r2SCAN+rVV10 run on TiS3(001) covered by TiAl(101) (remark: this method failed a lab check: work of separation) finished: ideal work of separation = 2.24 J m⁻²
r2SCAN+rVV10 run on LaCuO2(01-12) covered by ErMg(100) (remark: this method failed a lab check: work of separation) finished: ideal work of separation = 1.68 J m⁻²